DFT results

## otherwise H-passivated Si(110) surface, reaction BH2* + H* → BH* + H2(g) (elimination from an adsorbed fragment; the group's H leaves with the other site's H, and its B atom bonds to that site) at two bonded surface atoms (Si-BH2 and Si-H), 1.25 nm² surface cell
transition-state theory on rev-vdW-DF2//r²SCAN+rVV10 results
remark: not checked against measurements; an unconfirmed saddle
log₁₀ k at 400 °C (barrier crossing, k in s⁻¹): 0.6
log₁₀ k at 600 °C (barrier crossing, k in s⁻¹): 3.8
log₁₀ k at 800 °C (barrier crossing, k in s⁻¹): 5.8
log₁₀ k at 1000 °C (barrier crossing, k in s⁻¹): 7.2

## clean Si0.5Ge0.5(001)-(2×1) with ain-plane = a_Si (ε = −2.0%), reaction SiH4(g) → SiH3* + H* (dissociative adsorption) at the two atoms of one dimer (bare Si and bare Si), surface cell area 2.36 nm²
transition-state theory on r²SCAN+rVV10 results
remark: this method missed its lab check on barriers; one random arrangement of the alloy
log k (base 10, s⁻¹) referenced to the adsorbed state, T = 800 °C: 10.5
log k (base 10, s⁻¹) referenced to the adsorbed state, T = 1000 °C: 10.8

## amorphous SiO2 surface bearing 4.1 OH per square nanometre, etch step (*O)2SiF(OH) + HF(g) + NH3(g) → (*O)SiF2(OH) + *OH + NH3(g) (HF breaking the Si-O back bond, with NH3 as the proton's relay), one Si at the site coordinated before the step to F at 1.59 Å and O at 1.59, 1.61 and 1.63 Å, 1.45 nm² simulation cell
transition-state theory on ωB97M-V//r²SCAN+rVV10 with a CCSD(T) cluster correction results
remark: r2SCAN+rVV10 missed its lab check on barriers; one patch of a glass that a learned potential made; one site of one small amorphous model; the products lie above the transition state; the reference surface relaxed to a lower form; the surface is metastable, as it has a lower form
common logarithm of the elementary-step rate constant in s⁻¹ at 25 °C, referenced to the adsorbed state: 3.9
common logarithm of the elementary-step rate constant in s⁻¹ at 250 °C, referenced to the adsorbed state: 7.5
common logarithm of the elementary-step rate constant in s⁻¹ at 600 °C, referenced to the adsorbed state: 9.5